First-principles data

Tl3Pu2ZrS6 [C2/m]
functional: r2SCAN+rVV10
volume: 25.5 Å³ per atom